DFT results

Within PBE0, Sn substituting for As in Ca2AsI (space group P3m1) (11.1% Sn) is found to have a calculated energy gap between occupied and unoccupied states of 1.591 eV, a total magnetization of the cell of 1 μ_B and a largest single-site spin moment (m_max) of 0.405 μ_B.
Within r2SCAN meta-GGA, the (11-20) surface of Nb4CuGaC2 (space group P-6m2) (6.2 Å film) (remark: doubtful: it includes the strain energy of another functional's geometry) is found to have an E_surf of 2.4 J m⁻².